DFT results

Task: estimate the WC result for PbSi$_{4}$C$_{4}$Sn (#8) (remark: doubtful: it includes the strain energy of another functional's geometry).
Answer: formation energy 0.46 eV per atom

Task: estimate the r2SCAN+D3(BJ)-ATM+SOC result for Sr$_{2}$Ag$_{2}$SeTeF$_{2}$ (#8) (remark: doubtful: it includes the strain energy of another functional's geometry).
Answer: energy relative to the P4mm order 3.317 meV/atom

Task: estimate the rVV10 result for C8H14O4 (P1) (-1% biaxial strain in the (010) plane) (remark: doubtful: the cell may not be fully relaxed).
Answer: strain normal to the (010) plane 1.092 %

Task: estimate the PBEsol result for MgLa$_{2}$ZrO$_{6}$ (#148).
Answer: formation energy -3.41 eV per atom

Q: What does HSE03 give for PdPbS (#29) (constrained to the PdSnS lattice)?
A: The calculated band gap is 0.00 eV.

Task: estimate the r2SCAN result for PbZn$_{3}$Te$_{4}$ (#160).
Answer: electron effective mass 0.50 electron masses

Task: estimate the HSE06 result for RbCrSe$_{2}$ (#166) (moments alternating up-down-up-down).
Answer: largest spin moment on one atom 3.099 μB

Q: What does PBEsol give for Cs2AlGaC4O12 (P-1) (-2% uniaxial strain along [100])?
A: The volume is 13.2 Å³ per atom.